Computed values

r2SCAN+rVV10//rev-vdW-DF2 gives cyclo[CH(O)CHCHCHCHCH]* → CHCHCHCHCHCHO* on Rh(100) (remark: the same calculation in rev-vdW-DF2 missed its lab check) a transition-state energy relative to the adsorbed reactant of 0.91 eV.